{"compound": "cubic CsKRbIrH6", "space_group": "F-43m, No. 216", "method": "PBEsol", "remark": "doubtful: the cell and its end members may not have kept one structure", "ΔE_mix vs. Fm-3m Cs2RbIrH6 and Fm-3m K2RbIrH6 [meV/atom]": 6.306}